Calculated properties

We ran rev-vdW-DF2 on the band of the umbrella of CH3 bonded to Si (3 modes per cell) at the reacting site before the step O-H* + HfCl4 → O-HfCl3* + HCl on SiO2(101) (α-cristobalite) terminated by 2.4 OH and 2.4 trimethylsilyloxy groups per nm² (lateral cell size 1.6 nm²) (remark: not checked against measurements; one of several forms of this termination) and found that its infrared intensity I⊥ (per cell, field perpendicular to the surface plane) is 1.3 km/mol.